crystal & case & theory & remark & E_B^F(Hf 4f, solid) − E_B^V(Hf 4f, HfF4 gas) [eV] \\
\hline
TiN(111)/o-Hf0.5Zr0.5O2/TiN(111) capacitor with 5.6 excess O atoms/nm² & Hf atom (bonded to 6 O at 2.05 to 2.43 Å and 1 N at 2.09 Å; bonded to the added N; 2.8 Å into the orthorhombic Hf0.5Zr0.5O2 from the electrode's outer plane that the polarization points towards) at N on O's site (1.5 Å outside the electrode's outer plane that the polarization points towards) in a stack & PBEsol ΔSCF on r2SCAN geometries & atoms' shifts narrowly missed their lab check; one small model of the interface; the oxide has a head-to-head domain wall; a final state screened by an electron from the metal, up to 1 eV under the poorly screened one; the oxide's binding energies are probably too high & -8.56 \\
monoclinic-phase HfO2(001) capacitor with TaN(001) electrodes & Hf atom (bonded to 1 H at 1.97 Å and 5 O at 1.99 to 2.26 Å; bonded to the added H; 3.2 Å into the monoclinic HfO2(001) from the electrode's outer plane) at interstitial H (1.8 Å into the monoclinic HfO2(001) from the electrode's outer plane) in a stack & PBEsol ΔSCF on r2SCAN geometries & atoms' shifts narrowly missed their lab check; one small model of the interface; the stack has a lower, rebuilt form; a final state screened by an electron from the metal, up to 1 eV under the poorly screened one; the oxide's binding energies are probably too high & -8.05 \\